DFT results

## tetragonal ordered Cu4Sn0.5Ge0.5 in P422, No. 89
PBEsol results
DOS near E_F (about ±0.2 eV): 0.274 states/eV per atom

## ScTaCo4Ga2 in P-6m2
HSE06 results
DOS near E_F (about ±0.2 eV): 0.517 states/eV per atom
degree of spin polarisation around E_F: -24.52 %
largest local magnetic moment (spin contribution): 1.751 Bohr magnetons

## BaRhIrSn2 in I-4m2
LDA results
DOS near E_F (about ±0.2 eV): 0.450 states/eV per atom

## GeSe in Pmma
r2SCAN+D3(BJ) results
DOS near E_F (about ±0.2 eV): 0.081 states/eV per atom

## tetragonal Ru2MoNb3 in P4/mmm, No. 123
GAM results
remark: doubtful
DOS near E_F (about ±0.2 eV): 0.801 states/eV per atom

## orthorhombic Sn4CoRuCa2 in Amm2, No. 38
PBEsol results
DOS near E_F (about ±0.2 eV): 0.536 states/eV per atom
G_VRH: 41.80 GPa
Hill-averaged Young's modulus: 106.2 GPa
VRH Poisson's ratio: 0.271
longitudinal wave velocity of the polycrystalline aggregate: 4.353 km s⁻¹
aggregate shear-wave velocity V_S: 2.441 km s⁻¹

## tetragonal Hf2Ge in I4/mcm, No. 140, +1.5% uniaxial strain along [110]
r2SCAN results
DOS near E_F (about ±0.2 eV): 0.375 states/eV per atom
elastic strain energy: 2.972 meV per atom
uniaxial tensile stress (negative in compression): 3.177 GPa

## trigonal SnTi2S3Se3 in P3m1, No. 156, -1.5% uniaxial strain along [1-100]
r2SCAN+rVV10 results
DOS near E_F (about ±0.2 eV): 0.136 states/eV per atom
elastic strain energy: 2.034 meV per atom
uniaxial tensile stress (negative in compression): -1.900 GPa

## monoclinic Mo2NbS3Te2Se in Cm, No. 8
rVV10 results
DOS near E_F (about ±0.2 eV): 0.376 states/eV per atom

## monoclinic Fe4Mn in C2/m, No. 12
PBEsol results
DOS near E_F (about ±0.2 eV): 0.957 states/eV per atom
degree of spin polarisation around E_F: 42.45 %
largest local magnetic moment (spin contribution): 2.191 Bohr magnetons

## rhombohedral ordered In0.5Ga0.5As in R-3m, No. 166, +0.75% biaxial strain in the (11-20) plane
r2SCAN-L results
DOS near E_F (about ±0.2 eV): 0.570 states/eV per atom
mean carrier speed at the Fermi energy: 7.126 10⁵ m/s

## orthorhombic InAl2P2Bi in Imm2, No. 44, on the lattice of InAl2P2Sb
PBEsol results
DOS near E_F (about ±0.2 eV): 0.039 states/eV per atom

## rhombohedral GaPd2Ba in R-3m, No. 166
HSE06 results
DOS near E_F (about ±0.2 eV): 0.338 states/eV per atom
mean carrier speed at the Fermi energy: 6.169 10⁵ m/s

## Mn2CoGe in F-43m
PBEsol results
remark: doubtful
DOS near E_F (about ±0.2 eV): 0.836 states/eV per atom
mean carrier speed at the Fermi energy: 1.232 10⁵ m/s
degree of spin polarisation around E_F: 97.02 %
G_VRH: 89.96 GPa
Hill-averaged Young's modulus: 237.4 GPa
elastic modulus C11: 277.9 GPa

## orthorhombic Ni3Fe2Mn2 in Imm2, No. 44
PBEsol results
remark: doubtful
DOS near E_F (about ±0.2 eV): 1.340 states/eV per atom
degree of spin polarisation around E_F: -20.45 %
largest local magnetic moment (spin contribution): 1.846 Bohr magnetons

## tetragonal PbPt5P in P4/mmm, No. 123, -2.4% biaxial strain in the (110) plane
r2SCAN+rVV10 results
DOS near E_F (about ±0.2 eV): 0.411 states/eV per atom
elastic strain energy: 23.25 meV per atom
avg. in-plane stress (+ = tension): -9.163 GPa